Calculated properties

elementary step SiH2Br2* → SiH2Br* + Br* on the Si-terminated ZrSi2(021) surface, axes c < a < b / harmonic transition-state theory on optB88-vdW//rev-vdW-DF2 (remark: the same calculation in rev-vdW-DF2 missed its lab check on barriers; the saddle is mainly another motion than the bond's breaking) / base-10 logarithm of the forward reaction rate constant in s⁻¹ at 200 °C: 10.1 / base-10 logarithm of the forward reaction rate constant in s⁻¹ at 300 °C: 10.5 / base-10 logarithm of the forward reaction rate constant in s⁻¹ at 400 °C: 10.8 / log10 kb (s⁻¹ per site, unit coverages) at 300 °C: -3.4 / log10 of the reaction probability per incident gas molecule at 300 °C: -1.5